Calculated properties

mBEEF gives a (11-20) slab of HfZrN [P3m1] (thickness t = 14.5 Å) (remark: doubtful: it includes the strain energy of another functional's geometry) an E_surf of 1.98 J m⁻².
HSE06 gives the (110) surface of Ti5WRu4 [P4/mmm] (8.6 Å film) (remark: doubtful: it includes the strain energy of another functional's geometry) an E_surf of 3.04 J m⁻².
HSE06 predicts that a (100) slab of SrMgPt2Sn [I-4m2] (thickness t = 6.5 Å) (remark: doubtful: it includes the strain energy of another functional's geometry) has an E_surf of 0.97 J m⁻².
HSE06 predicts that the (101) surface of Mg2Pd [I4/mcm] (4.2 Å film) (remark: doubtful: it includes the strain energy of another functional's geometry) has an E_surf of 0.97 J m⁻².
optPBE-vdW gives a (010) slab of Hf5C4N [Immm] (thickness t = 4.6 Å) (remark: doubtful: it includes the strain energy of another functional's geometry) an E_surf of 2.04 J m⁻².
HSE06 gives a (001) slab of Sc3MnC3 [Cmcm] (thickness t = 4.7 Å) (remark: doubtful: it includes the strain energy of another functional's geometry) an E_surf of 1.50 J m⁻².
r²SCAN predicts that the (110) surface of CaLaZnIn [F-43m] (8.0 Å film) has an E_surf of 0.79 J m⁻².
r²SCAN predicts that a (10-10) slab of Zr3Ru2NiGa3 [P-62m] (thickness t = 6.1 Å) has an E_surf of 2.10 J m⁻².
PBEsol gives a (11-20) slab of Pb2CGe [R3m] (thickness t = 6.1 Å) an E_surf of -0.14 J m⁻².
PET-OMat-S (machine-learned potential) gives the (100) surface of SrFeCoSi2 [I-4m2] (7.9 Å film) an E_surf of 1.46 J m⁻².
HISS predicts that a (11-20) slab of SrCaNiZn [R3m] (thickness t = 6.3 Å) (remark: doubtful: it includes the strain energy of another functional's geometry) has an E_surf of 0.68 J m⁻².
r²SCAN+SOC gives a (110) slab of Y5PdAl4 [P4/mmm] (thickness t = 10.0 Å) (remark: doubtful: it includes the strain energy of another functional's geometry) an E_surf of 1.17 J m⁻².